{"compound": "clean molybdenum (110) versus OH-terminated amorphous SiO₂ (4.1 OH/nm²)", "system": "initial uptake of Mo(CO)6 after the inhibitor CF3COOH (100 Pa; a layer with a one-molecule gap in each cell wherever it stays), precursor pressure of 10 Pa", "method": "transition-state theory on rev-vdW-DF2//r2SCAN+rVV10 (no better than guessing on published processes)", "remark": "this method missed its lab check on sticking probabilities; first steps on ideal surfaces, not a film's selectivity; one patch of a glass that a learned potential made; the slab has a lower form; this approach missed its lab check on selectivity; uptake on Mo(110) is rough", "log10 of the ratio of the uptake rate on Mo(110) to that on SiO₂ at 150 °C": 0.4, "log10 of the ratio of the uptake rate on Mo(110) to that on SiO₂ at 250 °C": 0.7, "log10 of the ratio of the uptake rate on Mo(110) to that on SiO₂ at 350 °C": 0.4}